| Compound | Symmetry | System | Method | Remark | Result | lab value |
|---|---|---|---|---|---|---|
| DyNiAl4 | Cmcm | - | r2SCAN | - | volume 17 Å³ per atom | - |
| bixbyite-type Bi2O3 | - | - | r2SCAN | - | energy of formation -1.2 eV per atom | Bi2O3 (P21/c): formation enthalpy -573.9 kJ/mol |
| LiBeN | R3m | - | HSE06 | - | calculated band gap 3.9 eV | - |
| SbSiSe3 | R-3 | - | r2SCAN+rVV10 | - | volume 26 Å³ per atom | - |
| MnGaN2 | Pna21 | - | HSE06 | - | calculated least direct gap 1.06 eV | - |
| LiCu2Mn6Te9 | P3m1 | - | r2SCAN | the magnetic order is undecided | largest atomic moment 4.38 μB; magnetisation 0.24 T; size of the spin polarisation at Fermi level 40 %; lead of parallel spins over the best other order -6 meV per magnetic atom | - |
| Ti5NbTe2 | P-4m2 | (101) surface | r2SCAN+rVV10 | - | surface energy 1.6 J/m² | - |
| CaO2 | I4/mmm | - | r2SCAN+rVV10 | - | energy of formation -2.2 eV per atom | formation enthalpy -652.7 kJ/mol (298 K) |
| ScHfTiN3(10-12) surface | P3m1 | - | r2SCAN | - | surface energy 1.5 J/m² | - |
| BaMg3GeN4 | Cm | (010) surface | r2SCAN | - | ionization potential 3.7 eV | - |
| LaNb7O19 | P321 | - | HSE06 | - | net moment 0.0 μB per atom | - |
| Rb4Zn9Sb14 | P23 | - | HSE06 | - | volume 30 Å³ per atom | - |
| YCrB4(1 1 0) surface | Pbam | - | r2SCAN+rVV10 | - | work function 3.8 eV | - |
| LaBiThO2 | I4mm | - | HSE06 | - | energy of formation -2.9 eV per atom | - |
| Tl3ScSi2Te6 | P-31c | - | r2SCAN+rVV10 | - | shear modulus 11 GPa; Young's modulus 31 GPa | - |
| Tb3PS2 | Immm | - | r2SCAN | 4f moments left out | net moment 0.0 μB per atom | - |